crystal  symmetry  theory  remark  highest Γ-point phonon frequency [cm^-1]
CsTl$_{4}$I$_{5}$  Immm  PET-OMat-S (machine-learned potential)  without LO-TO splitting  96
ordered Ga$_{0.2}$Al$_{0.8}$As$_{0.4}$Sb$_{0.6}$  Cm  DFT-PBEsol  without LO-TO splitting  344
Pb3Sn2Se4Te  R3m  PET-MAD-S 1.6 (machine-learned potential)  without LO-TO splitting  163
ZrTi$_{2}$Fe$_{3}$  P4/mmm  DFT-r2SCAN  without LO-TO splitting  373
Ca2Ge3O8  C2/m  SevenNet-l3i5 (machine-learned potential)  without LO-TO splitting  666
ScVFe$_{2}$  P4/mmm  vdW-DF3-opt2  without LO-TO splitting  355
Rh$_{3}$Co$_{7}$  Amm2  DFT-PBEsol  without LO-TO splitting  280
Ta4Nb2C5  C2/m  PET-OMat-S (machine-learned potential)  without LO-TO splitting  678
EuZnSbF  P4/nmm  SevenNet-0 (machine-learned potential)  without LO-TO splitting  220
ordered In$_{0.8}$Ga$_{0.2}$As$_{0.4}$Sb$_{0.6}$  Imm2  PET-OMat-S (machine-learned potential)  without LO-TO splitting  207
Nb$_{5}$VW$_{4}$  P4/mmm  DFT-PBEsol  without LO-TO splitting  260
In10Sn4Bi  I4/m  PET-MAD-S 1.6 (machine-learned potential)  without LO-TO splitting  121
Au$_{8}$Ag$_{3}$In$_{2}$  Cmmm  DFT-r2SCAN  without LO-TO splitting  163
ordered Y$_{2}$AgIn$_{0.5}$Ga$_{0.5}$  R$\bar{3}$m  PET-OMAD-S (machine-learned potential)  without LO-TO splitting  155
Rb$_{2}$Co$_{2}$NiS$_{4}$  Fmmm  DFT-PBEsol  without LO-TO splitting  392
FePt$_{5}$Zn$_{4}$  P4/mmm  MACE-MPA-0 (machine-learned potential)  without LO-TO splitting  222
Ga2SnBi2  I4/mmm  DFT-r2SCAN  without LO-TO splitting  157
Au4Cu2Zn3  C2/m  PET-MAD-S 1.6 (machine-learned potential)  without LO-TO splitting  185
Cs$_{2}$SrZn$_{2}$Se$_{4}$  C2/m  MACE-MPA-0+D3(BJ) (machine-learned potential)  without LO-TO splitting  213
LaGaAl$_{3}$  I4mm  PET-OMAD-S (machine-learned potential)  without LO-TO splitting  350
TaAuAg  P4/nmm  DFT-PBEsol  without LO-TO splitting  192
ordered Cd$_{0.2}$Hg$_{0.4}$Zn$_{0.4}$Se  Imm2  PET-OMAD-S (machine-learned potential)  without LO-TO splitting  212
Pt$_{2}$Pd$_{8}$Sn  C2/m  MACE-MPA-0 (machine-learned potential)  without LO-TO splitting  185
Sr$_{2}$AgZn  Amm2  DFT-PBEsol  without LO-TO splitting  144